First-principles data

LDA predicts that CsRb3Na4Se2Te2 in I4mm (remark: doubtful: it includes the strain energy of another functional's geometry) has an energy of mixing from Rb2Na2SeTe and Cs2Na2SeTe in the P4mm structure of 0.683 meV/atom.